Simulation summary

* Hf2Zr3Sb3 (hafnium zirconium antimonide) in No. 193, neutral zirconium vacancy (V_Zr), supercell of 32 atoms: DFT-r2SCAN average displacement of first-nearest-neighbor atoms away from the defect site -0.117 Å, maximum host-atom displacement Δr_max 0.245 Å
* Mo-Ag-Cu-Al compound Mo4AgCuAl10 in No. 47, neutral aluminum antisite on the molybdenum site (Al_Mo) (site 1 of 3), supercell of 32 atoms: DFT-r2SCAN average displacement of first-nearest-neighbor atoms away from the defect site 0.044 Å, maximum host-atom displacement Δr_max 0.150 Å
* Ba-Zn compound Ba4Zn3 in No. 166, neutral zinc vacancy (V_Zn) (8-fold site), supercell of 28 atoms: DFT-r2SCAN average displacement of first-nearest-neighbor atoms away from the defect site 0.055 Å, maximum host-atom displacement Δr_max 0.057 Å
* Fe-Pt-Ni compound Fe3PtNi12 in No. 47, neutral iron antisite on the nickel site (Fe_Ni) (site 4 of 5), supercell of 32 atoms: DFT-PBEsol average displacement of first-nearest-neighbor atoms away from the defect site 0.003 Å, maximum host-atom displacement Δr_max 0.012 Å
* Ba-Pt-Pd compound Ba8Pt2Pd3 in No. 12, neutral palladium antisite on the platinum site (Pd_Pt), supercell of 26 atoms: DFT-r2SCAN average displacement of first-nearest-neighbor atoms away from the defect site 0.036 Å, maximum host-atom displacement Δr_max 0.044 Å
* La-Ru-Pt compound La7RuPt4 in No. 8, neutral platinum antisite on the lanthanum site (Pt_La) (site 6 of 7), supercell of 36 atoms: DFT-r2SCAN average displacement of first-nearest-neighbor atoms away from the defect site -0.297 Å, maximum host-atom displacement Δr_max 1.067 Å
* Ba4PtPdBr2 (barium platinum palladium bromide) in No. 10, neutral platinum vacancy (V_Pt), supercell of 32 atoms: DFT-r2SCAN average displacement of first-nearest-neighbor atoms away from the defect site 0.116 Å, maximum host-atom displacement Δr_max 0.134 Å
* Zr10FeSb5 (zirconium iron antimonide) in No. 5, neutral zirconium vacancy (V_Zr) (15-fold site), supercell of 32 atoms: DFT-r2SCAN average displacement of first-nearest-neighbor atoms away from the defect site 0.006 Å, maximum host-atom displacement Δr_max 0.133 Å
* Y6C2N in No. 12, neutral carbon antisite on the nitrogen site (C_N), supercell of 36 atoms: DFT-r2SCAN average displacement of first-nearest-neighbor atoms away from the defect site 0.019 Å, maximum host-atom displacement Δr_max 0.034 Å
* Ag3As2O8 in P-1, neutral O vacancy (site 1 of 4), 26-atom cell: DFT-r2SCAN average displacement of first-nearest-neighbor atoms away from the defect site -0.193 Å, maximum host-atom displacement Δr_max 0.447 Å
* ZnVAlO4 (zinc vanadium aluminum oxide) in No. 74, neutral oxygen vacancy (Vac_O) (next to 2 Al, 1 V and 1 Zn), supercell of 28 atoms: DFT-r2SCAN average displacement of first-nearest-neighbor atoms away from the defect site -0.098 Å, maximum host-atom displacement Δr_max 0.421 Å
* SnGe11 (tin germanide) in No. 6, neutral germanium vacancy (V_Ge) (site 11 of 11), supercell of 24 atoms: DFT-r2SCAN average displacement of first-nearest-neighbor atoms away from the defect site -0.102 Å, maximum host-atom displacement Δr_max 0.399 Å